DFT results

| Crystal | Case | Theory | Remark | Dopant-induced mean bond-vector change of cation layer 1 (layers counted from the polarization's positive face) [Å] | Dopant-induced mean bond-vector change of cation layer 2 (layers counted from the polarization's positive face) [Å] | Dopant-induced mean bond-vector change of cation layer 3 (layers counted from the polarization's positive face) [Å] | Dopant-induced mean bond-vector change of cation layer 4 (layers counted from the polarization's positive face) [Å] | Dopant-induced mean bond-vector change of cation layer 5 (layers counted from the polarization's positive face) [Å] | Dopant-induced mean bond-vector change of cation layer 6 (layers counted from the polarization's positive face) [Å] |
|---|---|---|---|---|---|---|---|---|---|
| a free-standing (001) film of 6 cation layers cut from polar orthorhombic (Pca21) HfO2 | polar axis c, 1×2 cell, with 2 × (OH⁻ added on the positive face and H⁺ added on the negative face), doped with 1 Ca for Hf and 1 O vacancy per 52 Å² cell, dopants in the middle layers | r2SCAN+rVV10 | not checked against measurements; includes a lasting rearrangement of the host | 0.03 | 0.04 | 0.17 | 0.31 | 0.43 | 0.42 |